formula & space group & method & remark & ΔH_mix relative to HfO2 (P42/nmc) and TiO2 (P42/nmc) [meV atom⁻¹] \\
\hline
ordered Hf0.75Ti0.25O2 & #121 & GGA-PBEsol & doubtful: the cell and its end members may not have kept one structure & -25.26 \\